First-principles data

optB86b-vdW on r2SCAN geometries run on tungsten mononitride (Pm3̄m), iron at the tungsten position finished: magnetic moment of Fe = 0 μB
RPBE on r2SCAN geometries run on TiAlN2 (I41/amd), Fe migration by the interstitial mechanism, an ordered alloy finished: magnetic moment of Fe (in the lowest state) = 0.27 μB
r²SCAN run on titanium (P6₃/mmc), iron substitutional finished: magnetic moment of Fe = 2.91 μB, relaxation volume = -5.1 Å³, shortest Fe-Ti distance = 2.83 Å